We ran r2SCAN+U on Li2Mn3F12 [R-3] and found that its density is 3.68 g/cm³ and its energy above competing phases is 24 meV/atom.

When Ca3N2 (α, Ia-3) is measured, the density is 2.67 g/cm³ (X-ray). When Ca3N2 [R-3c] is calculated with r2SCAN, the density is 2.72 g/cm³, the energy above competing phases is 17 meV/atom and the cohesive energy is 4.10 eV/atom.